First-principles data

We ran HISS on Si_Hf in baddeleyite-type hafnium(IV) oxide (N↑ − N↓ equivalent to 0 μB at q = 0 and 1 μB at q = -1, higher-lying local minimum at q = 0) (remark: one vibration describes it poorly; the host also self-traps holes; such values missed their lab check) and found that its FWHM at 0 K of the luminescence from hole capture by a centre of charge -1 is 0.43 eV.